First-principles data

* Rh2UO6 (space group P42/mnm), (210) surface: r²SCAN (remark: may be polar) specific surface energy 1.57 J/m²
* orthorhombic CaVO3 (space group Pnma), (120) face: r²SCAN specific surface energy 0.95 J/m²
* PbMg8Cd15S24 (space group P1), (11-1) surface: r²SCAN specific surface energy 0.45 J/m²
* Gd1 Ru4 Sb2 Sn4 (space group I-42m), (112) face: r²SCAN specific surface energy 1.34 J/m²
* Ga15 Mo8 O48 Tl1 (space group Fmm2), (010) face: r²SCAN specific surface energy 0.68 J/m²
* Cu2 Sn2 Sr1 (space group C2/m), (40-1) face: r2SCAN+rVV10 specific surface energy 0.79 J/m²
* Fe1 Ga1 (space group P6/mmm), (10-10) face: r²SCAN specific surface energy 1.67 J/m²
* Cd1 Mg2 Se4 Zn1 (space group Pmn21), (100) face: r²SCAN specific surface energy 0.43 J/m²